When NaAuF4 (P4/mmm) is calculated with SG4, the N(E) within ~0.2 eV of EF is 0.159 states/eV per atom. When Pt8AgAu intermetallic (P2/m) is calculated with GGA-PBEsol, the N(E) within ~0.2 eV of EF is 1.388 states/eV per atom. We ran r²SCAN on yttrium tantalum germanide (YTaGe) (P4/nmm) (remark: doubtful: the average over energy may be far from the value at the Fermi level itself, and can even change the other way) and found that its N(E) within ~0.2 eV of EF is 0.930 states/eV per atom. When zirconium nickel oxide (Zr3NiO) (Cmcm) is calculated with r²SCAN-L, the N(E) within ~0.2 eV of EF is 0.701 states/eV per atom.